DFT results

1. Nb1 O6 Sr2 Ti1 [P4/mmm], uniaxial strain ε = -1.6% along [100]: MACE-MPA-0 (machine-learned potential) elastic strain energy 3.144 meV per atom, tension-positive uniaxial stress -4.970 GPa